Compound	Symmetry	Theory	Remark	ΔEf [eV/atom]	measured
Tl2FeSe2	Ibam, #72	PET-OMat-S (machine-learned potential)	not the ground state	-0.27	-
ordered Zr0.5Ti0.5S3	P-1, #2	r2SCAN+D3(BJ)	-	-1.38	-
CuInGeS4	I-4, #82	PBEsol+D3	-	-0.54	-
TaSi3C4	R3m, #160	r2SCAN	-	-0.16	-
Ba2ScBiTi2O9	Cmmm	SevenNet-0+D3(BJ) (machine-learned potential)	-	-2.91	-
ordered Rb0.5Na0.5AgSe	C2/m, #12	PET-OMat-S (machine-learned potential)	-	-0.60	-
CoPdS3	R3c	r2SCAN	-	-0.34	-
C8H5BrN2O6	P-1, #2	r2SCAN+D3(BJ)	-	-0.25	-
silicon carbide (SiC)	Imm2, #44	SOGGA	doubtful: it includes the strain energy of another functional's geometry	0.83	SiC (phase not stated): formation enthalpy = -0.338 eV/atom (298 K)
ordered WSe0.25Te1.75	Pm, #6	r2SCAN+rVV10	-	-0.14	-
Mg2AgAlS4	Aem2	PBEsol	-	-1.07	-
Nb3VSi2Sn2	P-6m2, #187	r2SCAN	-	-0.19	-
AgCd2SbSe4	Cm, #8	PBEsol	-	-0.29	-
LaY2RhPd2Ge3	Amm2	r2SCAN	-	-0.96	-
ReSSe	P63mc, #186	SevenNet-l3i5 (machine-learned potential)	doubtful: it includes the strain energy of another functional's geometry	-0.17	-
LiNbTe2	P63/mmc, #194	PET-MAD-S 1.6 (machine-learned potential)	-	-0.80	-
ordered Cd0.25Zn0.75S	P-4m2, #115	PBEsol	-	-0.77	-
Ta2VMo5	I4/mmm, #139	WC	doubtful: it includes the strain energy of another functional's geometry	-0.14	-
In8N3As4Bi	P3m1, #156	PET-OMAD-S (machine-learned potential)	-	0.14	-
Ni4CoAl5	P4/mmm, #123	SevenNet-0 (machine-learned potential)	-	-0.67	-
Hf2AlSi2	Immm, #71	r2SCAN	-	-0.67	-
Pb4GeS4Se	R3m	r2SCAN	-	-0.55	-
CaAuSb	P63mc, #186	WC	doubtful: it relaxed to a cell whose proportions differ from the given one's by over 8%	-0.82	-
Sc3AgZn2	P-3m1, #164	PET-OMat-S (machine-learned potential)	-	-0.35	-